DFT-r2SCAN predicts that silver tantalum molybdenum oxide (Ag16Ta15MoO48) (P1, No. 1) has a net magnetization of 0.0 μB per atom. DFT-r2SCAN predicts that Zr2TaRu5B2 (P4/mbm) has a net magnetization of 0.0 μB per atom. DFT-HSE06 predicts that lithium nickel niobium oxide (LiNiNbO4) (P4_322, No. 95) (remark: the magnetic order is undecided) has a net magnetization of 0.3 μB per atom. r2SCAN+rVV10 predicts that BiCo2O6 (P-31m) has a net magnetization of 0.1 μB per atom.